GGA-PBEsol gives a neutral missing Hf atom (v<sub>Hf</sub>) in rhombohedral ordered Hf<sub>0.5</sub>Ti<sub>0.5</sub>C (R-3m, No. 166) (vs. pure elements, 28 atoms/cell) a defect formation energy of 9.23 eV. PET-OMAD-S (machine-learned potential) gives a neutral missing N atom (v<sub>N</sub>) (next to 3 Hf and 3 Ti) in trigonal Ti<sub>2</sub>HfCN<sub>2</sub> (P3m1, No. 156) (vs. pure elements, 24 atoms/cell) a defect formation energy of 3.38 eV. GGA-PBE gives a neutral missing Mg atom (v<sub>Mg</sub>) (10-fold site) in rhombohedral Mg<sub>4</sub>AlSb (R-3m, No. 166) (vs. pure elements, 24 atoms/cell) (remark: doubtful: it includes the strain energy of another functional's geometry) a defect formation energy of 0.99 eV. GGA-PBEsol gives a neutral missing Cu atom (v<sub>Cu</sub>) in rhombohedral RuCuAl<sub>4</sub> (R-3m, No. 166) (vs. pure elements, 24 atoms/cell) a defect formation energy of 1.12 eV.